DFT results

optB88-vdW predicts that a neutral Al antisite on the Y site (next to 5 Al, 6 Y and 4 Zn) in Y3Zn2Al3 (space group Cmcm) (48-atom cell, from the pure elements) (remark: doubtful: it includes the strain energy of another functional's geometry) has a ΔEf of 1.09 eV. LDA gives a neutral Sn interstitial in Pb3SnS4 (space group Pm) (32-atom cell, from the pure elements) (remark: doubtful: it includes the strain energy of another functional's geometry) a ΔEf of 1.46 eV. r2SCAN predicts that a neutral Pt vacancy in PtNi3GeSi3 (space group R3) (32-atom cell, from the pure elements) has a ΔEf of 0.83 eV. r2SCAN gives a neutral S vacancy (site 2 of 2) in Zr2S3 (space group C2/m) (30-atom cell, S-rich) a ΔEf of 3.90 eV. PBEsol predicts that a neutral Ga vacancy (site 5 of 6) in Ga6P3As2Sb (space group Cm) (36-atom cell, from the pure elements) (remark: doubtful) has a ΔEf of 2.65 eV. SG4 gives a neutral In-on-Ga antisite (site 3 of 3) in Ba2In3Ga4Sn (space group P-4m2) (30-atom cell, from the pure elements) (remark: doubtful: it includes the strain energy of another functional's geometry) a ΔEf of 0.10 eV. r2SCAN predicts that a neutral Zn vacancy (site 1 of 4) in CdZnSeTe (space group P1) (32-atom cell, from the pure elements) has a ΔEf of 2.65 eV. SevenNet-l3i5+D3(BJ) (machine-learned potential) predicts that a neutral Cs interstitial in CsLiCu2Br4 (space group I222) (32-atom cell, from the pure elements) has a ΔEf of -1.97 eV. r2SCAN predicts that a neutral Mg vacancy in SrMgGaGe2 (space group I-4m2) (25-atom cell, from the pure elements) has a ΔEf of 1.22 eV. HSE06 gives a neutral Ge interstitial in GeFCl (space group P1) (36-atom cell, from the pure elements) (remark: doubtful: it includes the strain energy of another functional's geometry) a ΔEf of 2.23 eV. r2SCAN gives a neutral Ti vacancy in Sr2TiTaO6 (space group Fm-3m) (40-atom cell, from the pure elements) a ΔEf of 4.96 eV. HSE06 gives a neutral Ag vacancy (site 1 of 2) in CsRbAg2HfSe4 (space group P2) (36-atom cell, from the pure elements) (remark: doubtful: it includes the strain energy of another functional's geometry) a ΔEf of 1.85 eV. TM predicts that a neutral Ge antisite on the Pt site in BaPtSnGe2 (space group I4mm) (25-atom cell, from the pure elements) (remark: doubtful: it includes the strain energy of another functional's geometry) has a ΔEf of 1.47 eV. HSE06 gives a neutral Rb vacancy (4-fold site) in Rb4IrO4 (space group C2/m) (36-atom cell, from the pure elements) (remark: doubtful: it includes the strain energy of another functional's geometry) a ΔEf of 2.03 eV. r2SCAN gives a neutral Y interstitial in Y4AuAg3 (space group P4/mmm) (32-atom cell, from the pure elements) a ΔEf of 3.50 eV. r2SCAN+D3(BJ) predicts that a neutral Mo vacancy in Nb2MoRu9 (space group P4/mmm) (48-atom cell, from the pure elements) has a ΔEf of 3.64 eV. PBEsol gives a neutral In interstitial in CuIn (space group I4/m) (24-atom cell, In-rich) a ΔEf of 0.69 eV. HSE06 gives a neutral Se vacancy (next to 2 Hf and 1 Ti) in a sheet of HfTiVSe6 (27-atom cell, from the pure elements) (remark: doubtful: it includes the strain energy of another functional's geometry) a ΔEf of 1.10 eV. MACE-MPA-0 (machine-learned potential) gives a neutral Al antisite on the Co site (site 1 of 2) in Ru2Co3NiAl6 (space group Pmmm) (24-atom cell, from the pure elements) a ΔEf of 1.16 eV. r2SCAN gives a neutral Ac vacancy in a sheet of AcPtI (24-atom cell, from the pure elements) a ΔEf of 4.29 eV. r2SCAN predicts that a neutral Hf antisite on the Bi site in Hf6GaBi2 (space group P-62m) (27-atom cell, from the pure elements) has a ΔEf of 2.47 eV. HSE06 gives neutral Li in an interstitial position in Sn3Br2I4 (space group P-3m1) (36-atom cell, from the pure elements) (remark: doubtful: it includes the strain energy of another functional's geometry) a ΔEf of -0.23 eV. SevenNet-0 (machine-learned potential) predicts that a neutral Au antisite on the Cs site in Cs2AuBi (space group Cmcm) (32-atom cell, from the pure elements) has a ΔEf of 0.46 eV. r2SCAN+rVV10 predicts that a neutral Ge-on-Ru antisite in Ca2RuNiGe2 (space group P-4m2) (24-atom cell, from the pure elements) has a ΔEf of 0.65 eV.